First-principles data

compound  symmetry  system  method  result
SrNiO2  C2/c, no. 15  -  hybrid DFT (HSE06)  calculated smallest direct gap 3.74 eV; calculated E_g^SOC 3.74 eV
LaPd5Si  P4/mmm, no. 123  -  DFT (r2SCAN)  ρ 9.66 g cm⁻³; ΔE vs. competing phases 51 meV atom⁻¹; cohesive energy 4.91 eV atom⁻¹; density of states at the Fermi level 0.15 per eV per atom
Gd4Cr4SiO20  I41/a  interstitial Cu  DFT (r2SCAN)  binding energy E_b of one inserted Cu atom -0.08 eV; excess volume of the cell with one added Cu atom over the pristine cell -7.3 Å3; change in the cell's net magnetic moment due to a single copper interstitial 1 μB
GeNb2Mo4S12(010) surface  Pnnm, no. 58  against: TiO2  DFT (r2SCAN)  VBM depth below vacuum (semi-local functional) 5.08 eV; EA (semi-local DFT) 4.34 eV
Y3OsO7  Cmcm, no. 63  ion: O, by: vacancy, directions: 1  a learned potential (on structures that it relaxed and DFT didn't)  ML-potential V_O hopping barrier E_mig for the easiest percolating pathway 1.04 eV
LiMg26Se26I  F-43m  (110) surface  DFT (r2SCAN)  specific surface energy 0.52 J m-2
LiMgScNb6O11(001) surface  P2_1/m, no. 11  -  DFT (r2SCAN)  r2SCAN E_ads(CH4, molecular) -0.32 eV
Pd4HgZn2Bi  I4/mmm, no. 139  -  DFT (r2SCAN)  formation energy per atom -0.34 eV atom⁻¹
Li5Ta6Se12  Cm  -  DFT (r2SCAN)  bulk elastic modulus 55 GPa
SrCa(SO4)2  P-1, no. 2  -  hybrid DFT (HSE06)  magnetic moment per atom 0.00 Bohr magnetons per atom
ScZrMnAl3  P63mc  -  DFT (r2SCAN)  magnetic moment per atom 0.00 Bohr magnetons per atom
Li5Hf13N16  P2/m, no. 10  -  DFT (r2SCAN)  bulk elastic modulus 212 GPa